Within PBEsol, AgZn2GaO4 (I-42m) is found to have an average volume per atom of 13 Å³ per atom.
Within HSE06, Hf2Pd3Ag (P4mm) is found to have an average volume per atom of 17 Å³ per atom.
Within r²SCAN, Ga6Sb5N (P31m) is found to have an average volume per atom of 25 Å³ per atom.
Within SevenNet-0 (machine-learned potential), TaNbWRu (P4mm) is found to have an average volume per atom of 17 Å³ per atom.